| formula | case | theory | remark | quadrupole coupling C_Q of ¹¹⁵In [MHz] |
|---|---|---|---|---|
| amorphous InGaZnO4 of low density (4.75 g/cm³) | In atom (bonded to 6 O at 2.15 to 2.32 Å), defect-free, quenched sample 7 | HSE06 on r2SCAN geometries | such values missed their lab check, which had only other elements; a learned potential made the glass | -159 |